compound & system & method & remark & length of the hop over the barrier [Å] & largest net move of an atom of the glass in the hop over the barrier [Å] & barrier of that single hop from its shallower side (at coarser settings) [eV] & barrier of that single hop from its deeper side (at coarser settings) [eV] \\
\hline
amorphous GeSe2 network & one Ne atom, bottleneck of one cell, d(center–nearest atom) = 2.06 Å in the unperturbed host, guest–host d_min = 2.75 Å for Ne···Se & r2SCAN+rVV10 & a learned potential made the glass; the top is approximate, as no saddle converged & 7.7 & 0.6 & 0.12 & 0.53 \\